Simulation summary

| Crystal | Case | Functional | Remark | Result |
|---|---|---|---|---|
| a-InGaO (In:Ga = 1:5) | O atom (neighbours Ga at 1.83 Å (which has 4 O), Ga at 1.86 Å (4 O), In at 2.15 Å (6 O)), pristine, quenched model 6, 1 eV broadening, energies calibrated against the measured ZnO peak | r2SCAN with half a core hole | such values missed their lab check; a learned potential made the glass | onset of the O K-edge absorption (where the cross-section reaches 0.25 Mb) 532.79 eV; centroid of the O K-edge absorption (over 528 to 548 eV) 539.20 eV; peak energy of the O K-edge absorption (1st of 3 peaks) 535.0 eV; peak energy of the O K-edge absorption (2nd of 3 peaks) 538.5 eV; peak energy of the O K-edge absorption (3rd of 3 peaks) 540.5 eV |
| a-InGaO (In:Ga = 3:1) | O atom (neighbours Ga at 2.10 Å (which has 5 O), In at 2.20 Å (5 O), In at 2.21 Å (5 O), In at 2.21 Å (6 O)), pristine, quenched model 8, 1 eV broadening, energies calibrated against the measured ZnO peak | LAK with a full core hole on r2SCAN geometries | such values missed their lab check; a learned potential made the glass | onset of the O K-edge absorption (where the cross-section reaches 0.25 Mb) 532.03 eV; centroid of the O K-edge absorption (over 528 to 548 eV) 538.29 eV; peak energy of the O K-edge absorption (1st of 2 peaks) 533.8 eV; peak energy of the O K-edge absorption (2nd of 2 peaks) 539.4 eV |
| a-In–Ga–Zn–O with cation ratio In:Ga:Zn = 10:1:1 | O atom (neighbours In at 2.13 Å (which has 4 O), In at 2.21 Å (5 O), In at 2.38 Å (6 O), In at 2.40 Å (5 O); 2.5 Å from the defect) at an O vacancy (charge +2; the missing O was bonded to 4 In; nearest metals In at 2.3 Å, In at 2.5 Å, In at 2.5 Å, In at 3.1 Å and In at 3.6 Å), spectrum broadened by 1 eV, photon energies calibrated using the experimental ZnO peak | r2SCAN with a full core hole | such values missed their lab check; a learned potential made the glass | onset of the O K-edge absorption (where the cross-section reaches 0.25 Mb) 531.05 eV; centroid of the O K-edge absorption (over 528 to 548 eV) 537.67 eV; peak energy of the O K-edge absorption (1st of 3 peaks) 532.2 eV; peak energy of the O K-edge absorption (2nd of 3 peaks) 535.1 eV; peak energy of the O K-edge absorption (3rd of 3 peaks) 538.4 eV |
| a-In–Ga–Zn–O with cation ratio In:Ga:Zn = 1:3:6 | O atom (neighbours Zn at 1.92 Å (which has 4 O), Zn at 1.94 Å (5 O), Zn at 1.97 Å (5 O), Zn at 2.01 Å (5 O)), pristine, quenched model 5, 1 eV broadening, energies calibrated against the measured ZnO peak | LAK with a full core hole on r2SCAN geometries | such values missed their lab check; a learned potential made the glass | onset of the O K-edge absorption (where the cross-section reaches 0.25 Mb) 531.83 eV; centroid of the O K-edge absorption (over 528 to 548 eV) 538.98 eV; peak energy of the O K-edge absorption (1st of 3 peaks) 534.4 eV; peak energy of the O K-edge absorption (2nd of 3 peaks) 540.0 eV; peak energy of the O K-edge absorption (3rd of 3 peaks) 543.6 eV |
| amorphous Ga-Zn oxide (Ga:Zn = 1:2) | O atom (neighbours Ga at 1.97 Å (which has 5 O), Zn at 1.97 Å (4 O), Zn at 1.99 Å (4 O), Zn at 2.08 Å (5 O)), defect-free, quenched sample 3, 1 eV broadening, energy scale calibrated to ZnO's measured peak | r2SCAN with a full core hole | such values missed their lab check; a learned potential made the glass | onset of the O K-edge absorption (where the cross-section reaches 0.25 Mb) 532.38 eV; centroid of the O K-edge absorption (over 528 to 548 eV) 538.64 eV; peak energy of the O K-edge absorption (1st of 2 peaks) 535.1 eV; peak energy of the O K-edge absorption (2nd of 2 peaks) 544.5 eV |
| a-In–Ga–Zn–O with cation ratio In:Ga:Zn = 2:1:1 | O atom (neighbours In at 2.05 Å (which has 5 O), In at 2.12 Å (5 O), In at 2.13 Å (6 O)), pristine, quenched model 6, 1 eV broadening, energies calibrated against the measured ZnO peak | r2SCAN with a full core hole | such values missed their lab check; a learned potential made the glass | onset of the O K-edge absorption (where the cross-section reaches 0.25 Mb) 531.35 eV; centroid of the O K-edge absorption (over 528 to 548 eV) 538.17 eV; peak energy of the O K-edge absorption (1st of 4 peaks) 532.7 eV; peak energy of the O K-edge absorption (2nd of 4 peaks) 537.3 eV; peak energy of the O K-edge absorption (3rd of 4 peaks) 540.3 eV; peak energy of the O K-edge absorption (4th of 4 peaks) 544.6 eV |
| a-In–Ga–Zn–O with cation ratio In:Ga:Zn = 2:1:3 | O atom (neighbours Zn at 1.91 Å (which has 4 O), Zn at 1.92 Å (4 O), Zn at 1.98 Å (4 O), Zn at 2.07 Å (4 O)), pristine, quenched model 4, 1 eV broadening, energies calibrated against the measured ZnO peak | r2SCAN with half a core hole | such values missed their lab check; a learned potential made the glass | onset of the O K-edge absorption (where the cross-section reaches 0.25 Mb) 532.03 eV; centroid of the O K-edge absorption (over 528 to 548 eV) 539.01 eV; peak energy of the O K-edge absorption (1st of 2 peaks) 535.3 eV; peak energy of the O K-edge absorption (2nd of 2 peaks) 540.8 eV |
| a-InGaO (In:Ga = 1:2) | O atom (of those within 4 Å) whose 1s level changes most at an O vacancy (charge +2) | LAK with a full core hole on r2SCAN geometries | such values missed their lab check; a learned potential made the glass; some sites include a lasting rearrangement of the glass | onset of the O K-edge absorption (where the cross-section reaches 0.25 Mb, with 1 eV broadening, calibrated to ZnO's measured peak, mean over the 6 sites where it's bonded to 2 In and 2 Ga) 532.25 eV; onset of the O K-edge absorption (where the cross-section reaches 0.25 Mb, with 1 eV broadening, calibrated to ZnO's measured peak, mean over the 16 sites where it's bonded to 1 In and 2 Ga) 532.22 eV; centroid of the O K-edge absorption (over 528 to 548 eV, with 1 eV broadening, calibrated to ZnO's measured peak, mean over 37 sites) 538.60 eV; centroid of the O K-edge absorption (over 528 to 548 eV, with 1 eV broadening, calibrated to ZnO's measured peak, lowest of 37 sites) 538.03 eV; centroid of the O K-edge absorption (over 528 to 548 eV, with 1 eV broadening, calibrated to ZnO's measured peak, highest of 37 sites) 539.15 eV; scatter (1σ) of the centroid of the O K-edge absorption (over 37 sites) 0.29 eV |
| a-GaZnO (Ga:Zn = 1:1) | O atom (neighbours Ga at 1.85 Å (which has 4 O), Ga at 1.87 Å (4 O), Zn at 2.00 Å (3 O), Zn at 2.43 Å (4 O); 3.48 Å from the defect) at an O vacancy (charge 0; the missing O was bonded to 2 Ga and 1 Zn; nearest metals Ga at 1.4 Å, Zn at 1.8 Å, Ga at 2.1 Å, Ga at 3.3 Å and Zn at 3.3 Å), spectrum broadened by 1 eV, photon energies calibrated using the experimental ZnO peak | LAK with a full core hole on r2SCAN geometries | such values missed their lab check; a learned potential made the glass | onset of the O K-edge absorption (where the cross-section reaches 0.25 Mb) 532.60 eV; centroid of the O K-edge absorption (over 528 to 548 eV) 538.76 eV; peak energy of the O K-edge absorption (the only peak) 536.1 eV |
| low-density amorphous InGaZnO₄ (4.75 g/cm³) | O atom (neighbours Ga at 1.88 Å (which has 4 O), In at 2.03 Å (5 O), In at 2.11 Å (3 O); 3.15 Å from the defect) at an O vacancy (charge 0; the missing O was bonded to 1 In and 2 Ga; nearest metals In at 1.6 Å, Ga at 1.6 Å, Ga at 2.5 Å, Ga at 3.3 Å and Ga at 3.6 Å), spectrum broadened by 1 eV, photon energies calibrated using the experimental ZnO peak | LAK with a full core hole on r2SCAN geometries | such values missed their lab check; a learned potential made the glass; includes a lasting rearrangement of the glass | onset of the O K-edge absorption (where the cross-section reaches 0.25 Mb) 531.31 eV; centroid of the O K-edge absorption (over 528 to 548 eV) 538.50 eV; peak energy of the O K-edge absorption (1st of 4 peaks) 533.6 eV; peak energy of the O K-edge absorption (2nd of 4 peaks) 536.6 eV; peak energy of the O K-edge absorption (3rd of 4 peaks) 541.5 eV; peak energy of the O K-edge absorption (4th of 4 peaks) 544.2 eV |
| a-In–Ga–Zn–O with cation ratio In:Ga:Zn = 1:4:1 | O atom (neighbours Ga at 1.86 Å (which has 4 O), In at 2.06 Å (5 O), In at 2.15 Å (5 O)), pristine, quenched model 1, 1 eV broadening, energies calibrated against the measured ZnO peak | r2SCAN with half a core hole | such values missed their lab check; a learned potential made the glass | onset of the O K-edge absorption (where the cross-section reaches 0.25 Mb) 531.92 eV; centroid of the O K-edge absorption (over 528 to 548 eV) 538.83 eV; peak energy of the O K-edge absorption (1st of 3 peaks) 533.7 eV; peak energy of the O K-edge absorption (2nd of 3 peaks) 536.4 eV; peak energy of the O K-edge absorption (3rd of 3 peaks) 547.0 eV |
| a-InGaO (In:Ga = 1:1) | O atom (neighbours In at 2.15 Å (which has 5 O), In at 2.15 Å (6 O), In at 2.15 Å (5 O)), pristine, quenched model 6, 1 eV broadening, energies calibrated against the measured ZnO peak | LAK with a full core hole on r2SCAN geometries | such values missed their lab check; a learned potential made the glass | onset of the O K-edge absorption (where the cross-section reaches 0.25 Mb) 531.62 eV; centroid of the O K-edge absorption (over 528 to 548 eV) 537.81 eV; peak energy of the O K-edge absorption (1st of 3 peaks) 533.3 eV; peak energy of the O K-edge absorption (2nd of 3 peaks) 536.2 eV; peak energy of the O K-edge absorption (3rd of 3 peaks) 538.3 eV |
| a-InZnO (In:Zn = 1:2) | O atom (of a hydroxyl; neighbours Zn at 1.99 Å (which has 4 O), Zn at 2.00 Å (4 O), Zn at 2.15 Å (4 O); H at 0.987 Å; 0.99 Å from the defect) at interstitial H (charge +1; as a hydroxyl; nearest metals Zn at 2.3 Å, Zn at 2.5 Å, Zn at 2.5 Å, In at 2.6 Å and Zn at 2.7 Å), spectrum broadened by 1 eV, photon energies calibrated using the experimental ZnO peak | LAK with a full core hole on r2SCAN geometries | such values missed their lab check; a learned potential made the glass | onset of the O K-edge absorption (where the cross-section reaches 0.25 Mb) 533.73 eV; centroid of the O K-edge absorption (over 528 to 548 eV) 539.72 eV; peak energy of the O K-edge absorption (1st of 4 peaks) 535.8 eV; peak energy of the O K-edge absorption (2nd of 4 peaks) 539.6 eV; peak energy of the O K-edge absorption (3rd of 4 peaks) 543.9 eV; peak energy of the O K-edge absorption (4th of 4 peaks) 546.1 eV |
| a-GaZnO (Ga:Zn = 2:1) | O atom (neighbours Ga at 1.87 Å (which has 4 O), Ga at 1.87 Å (4 O), Ga at 2.07 Å (3 O); 3.14 Å from the defect) at an O vacancy (charge 0; the missing O was bonded to 3 Ga; nearest metals Ga at 1.4 Å, Ga at 1.5 Å, Ga at 2.8 Å, Ga at 3.4 Å and Ga at 3.6 Å), spectrum broadened by 1 eV, photon energies calibrated using the experimental ZnO peak | r2SCAN with half a core hole | such values missed their lab check; a learned potential made the glass; includes a lasting rearrangement of the glass | onset of the O K-edge absorption (where the cross-section reaches 0.25 Mb) 532.57 eV; centroid of the O K-edge absorption (over 528 to 548 eV) 538.75 eV; peak energy of the O K-edge absorption (the only peak) 535.3 eV |
| a-In–Ga–Zn–O with cation ratio In:Ga:Zn = 2:1:2 | O atom (neighbours Ga at 1.81 Å (which has 4 O), Zn at 2.00 Å (4 O), In at 2.11 Å (5 O)), pristine, quenched model 6, 1 eV broadening, energies calibrated against the measured ZnO peak | r2SCAN with half a core hole | such values missed their lab check; a learned potential made the glass | onset of the O K-edge absorption (where the cross-section reaches 0.25 Mb) 532.30 eV; centroid of the O K-edge absorption (over 528 to 548 eV) 538.64 eV; peak energy of the O K-edge absorption (1st of 3 peaks) 534.6 eV; peak energy of the O K-edge absorption (2nd of 3 peaks) 536.9 eV; peak energy of the O K-edge absorption (3rd of 3 peaks) 544.5 eV |
| a-InZnO (In:Zn = 5:1) | O atom (neighbours In at 2.08 Å (which has 5 O), In at 2.14 Å (6 O), In at 2.21 Å (6 O), In at 2.30 Å (6 O)), pristine, quenched model 5, 1 eV broadening, energies calibrated against the measured ZnO peak | r2SCAN with a full core hole | such values missed their lab check; a learned potential made the glass | onset of the O K-edge absorption (where the cross-section reaches 0.25 Mb) 532.00 eV; centroid of the O K-edge absorption (over 528 to 548 eV) 538.31 eV; peak energy of the O K-edge absorption (1st of 3 peaks) 533.9 eV; peak energy of the O K-edge absorption (2nd of 3 peaks) 536.1 eV; peak energy of the O K-edge absorption (3rd of 3 peaks) 540.1 eV |
| a-In–Ga–Zn–O with cation ratio In:Ga:Zn = 3:2:1 | O atom (neighbours Ga at 1.85 Å (which has 4 O), Ga at 1.97 Å (5 O), In at 2.25 Å (6 O), In at 2.63 Å (6 O)), pristine, quenched model 3, 1 eV broadening, energies calibrated against the measured ZnO peak | r2SCAN with half a core hole | such values missed their lab check; a learned potential made the glass | onset of the O K-edge absorption (where the cross-section reaches 0.25 Mb) 532.34 eV; centroid of the O K-edge absorption (over 528 to 548 eV) 538.64 eV; peak energy of the O K-edge absorption (1st of 2 peaks) 534.5 eV; peak energy of the O K-edge absorption (2nd of 2 peaks) 539.1 eV |
| a-InGaO (In:Ga = 2:1) | O atom (neighbours Ga at 1.89 Å (which has 4 O), In at 2.11 Å (5 O), In at 2.21 Å (6 O), In at 2.41 Å (6 O)), pristine, quenched model 3, 1 eV broadening, energies calibrated against the measured ZnO peak | LAK with a full core hole on r2SCAN geometries | such values missed their lab check; a learned potential made the glass | onset of the O K-edge absorption (where the cross-section reaches 0.25 Mb) 531.31 eV; centroid of the O K-edge absorption (over 528 to 548 eV) 538.64 eV; peak energy of the O K-edge absorption (1st of 3 peaks) 533.5 eV; peak energy of the O K-edge absorption (2nd of 3 peaks) 535.8 eV; peak energy of the O K-edge absorption (3rd of 3 peaks) 539.1 eV |
| amorphous In-Ga-Zn oxide (In:Ga:Zn = 2:2:1) | O atom (of a hydroxyl; neighbours Zn at 2.08 Å (which has 4 O), Zn at 2.08 Å (5 O), In at 2.18 Å (5 O); H at 0.988 Å; 0.99 Å from the defect) at interstitial H (charge +1; as a hydroxyl; nearest metals Zn at 2.5 Å, Zn at 2.6 Å, Ga at 2.7 Å, In at 2.7 Å and In at 2.9 Å), 1 eV broadening, energy scale calibrated to ZnO's measured peak | LAK with a full core hole on r2SCAN geometries | such values missed their lab check; a learned potential made the glass | onset of the O K-edge absorption (where the cross-section reaches 0.25 Mb) 533.48 eV; centroid of the O K-edge absorption (over 528 to 548 eV) 539.37 eV; peak energy of the O K-edge absorption (1st of 3 peaks) 536.8 eV; peak energy of the O K-edge absorption (2nd of 3 peaks) 538.8 eV; peak energy of the O K-edge absorption (3rd of 3 peaks) 541.6 eV |
| a-InZnO (In:Zn = 2:1) | O atom (of a hydroxyl; neighbours In at 2.25 Å (which has 5 O), In at 2.29 Å (6 O), In at 2.32 Å (6 O); H at 0.971 Å; 0.97 Å from the defect) at interstitial H (charge +1; as a hydroxyl; nearest metals Zn at 2.4 Å, In at 2.6 Å, Zn at 2.8 Å, In at 2.9 Å and In at 2.9 Å), spectrum broadened by 1 eV, photon energies calibrated using the experimental ZnO peak | r2SCAN with a full core hole | such values missed their lab check; a learned potential made the glass | onset of the O K-edge absorption (where the cross-section reaches 0.25 Mb) 533.32 eV; centroid of the O K-edge absorption (over 528 to 548 eV) 539.13 eV; peak energy of the O K-edge absorption (1st of 3 peaks) 535.0 eV; peak energy of the O K-edge absorption (2nd of 3 peaks) 538.3 eV; peak energy of the O K-edge absorption (3rd of 3 peaks) 543.9 eV |
| amorphous Ga2O3 | O atom (neighbours Ga at 1.81 Å (which has 4 O), Ga at 1.94 Å (6 O), Ga at 2.00 Å (6 O)), defect-free, quenched sample 5, 1 eV broadening, energy scale calibrated to ZnO's measured peak | LAK with a full core hole on r2SCAN geometries | such values missed their lab check; a learned potential made the glass | onset of the O K-edge absorption (where the cross-section reaches 0.25 Mb) 532.18 eV; centroid of the O K-edge absorption (over 528 to 548 eV) 538.80 eV; peak energy of the O K-edge absorption (1st of 3 peaks) 534.5 eV; peak energy of the O K-edge absorption (2nd of 3 peaks) 539.4 eV; peak energy of the O K-edge absorption (3rd of 3 peaks) 544.1 eV |
| a-In–Ga–Zn–O with cation ratio In:Ga:Zn = 4:1:1 | O atom (of a hydroxyl; neighbours Ga at 2.05 Å (which has 6 O), In at 2.26 Å (5 O), In at 2.34 Å (6 O); H at 0.991 Å; 0.99 Å from the defect) at interstitial H (charge +1; as a hydroxyl; nearest metals Ga at 2.7 Å, In at 2.7 Å, In at 2.8 Å, In at 2.9 Å and In at 3.0 Å), spectrum broadened by 1 eV, photon energies calibrated using the experimental ZnO peak | r2SCAN with a full core hole | such values missed their lab check; a learned potential made the glass; includes a lasting rearrangement of the glass | onset of the O K-edge absorption (where the cross-section reaches 0.25 Mb) 532.92 eV; centroid of the O K-edge absorption (over 528 to 548 eV) 539.50 eV; peak energy of the O K-edge absorption (1st of 4 peaks) 536.6 eV; peak energy of the O K-edge absorption (2nd of 4 peaks) 538.1 eV; peak energy of the O K-edge absorption (3rd of 4 peaks) 540.2 eV; peak energy of the O K-edge absorption (4th of 4 peaks) 542.2 eV |
| a-In–Ga–Zn–O with cation ratio In:Ga:Zn = 1:1:4 | O atom (neighbours Ga at 1.83 Å (which has 4 O), Zn at 1.93 Å (4 O), Zn at 1.94 Å (4 O)), pristine, quenched model 5, 1 eV broadening, energies calibrated against the measured ZnO peak | LAK with a full core hole on r2SCAN geometries | such values missed their lab check; a learned potential made the glass | onset of the O K-edge absorption (where the cross-section reaches 0.25 Mb) 532.10 eV; centroid of the O K-edge absorption (over 528 to 548 eV) 538.68 eV; peak energy of the O K-edge absorption (1st of 3 peaks) 534.9 eV; peak energy of the O K-edge absorption (2nd of 3 peaks) 540.7 eV; peak energy of the O K-edge absorption (3rd of 3 peaks) 547.3 eV |
| a-In–Ga–Zn–O with cation ratio In:Ga:Zn = 5:1:6 | O atom (neighbours Ga at 2.07 Å (which has 4 O), In at 2.16 Å (4 O), In at 2.18 Å (5 O), Zn at 2.18 Å (5 O); 2.15 Å from the defect) at an O vacancy (charge 0; the missing O was bonded to 2 In and 1 Ga; nearest metals In at 1.6 Å, Ga at 1.7 Å, In at 2.4 Å, Zn at 3.3 Å and In at 3.6 Å), spectrum broadened by 1 eV, photon energies calibrated using the experimental ZnO peak | r2SCAN with half a core hole | such values missed their lab check; a learned potential made the glass; it may ionize in a larger cell | onset of the O K-edge absorption (where the cross-section reaches 0.25 Mb) 530.79 eV; centroid of the O K-edge absorption (over 528 to 548 eV) 538.10 eV; peak energy of the O K-edge absorption (1st of 5 peaks) 532.6 eV; peak energy of the O K-edge absorption (2nd of 5 peaks) 534.5 eV; peak energy of the O K-edge absorption (3rd of 5 peaks) 537.2 eV; peak energy of the O K-edge absorption (4th of 5 peaks) 541.1 eV |
| a-InZnO (In:Zn = 1:1) | O atom (neighbours Zn at 1.93 Å (which has 4 O), Zn at 1.95 Å (4 O), Zn at 1.98 Å (4 O), In at 2.29 Å (6 O)), pristine, quenched model 5, 1 eV broadening, energies calibrated against the measured ZnO peak | r2SCAN with half a core hole | such values missed their lab check; a learned potential made the glass | onset of the O K-edge absorption (where the cross-section reaches 0.25 Mb) 531.68 eV; centroid of the O K-edge absorption (over 528 to 548 eV) 538.98 eV; peak energy of the O K-edge absorption (1st of 4 peaks) 534.4 eV; peak energy of the O K-edge absorption (2nd of 4 peaks) 537.2 eV; peak energy of the O K-edge absorption (3rd of 4 peaks) 542.1 eV; peak energy of the O K-edge absorption (4th of 4 peaks) 545.2 eV |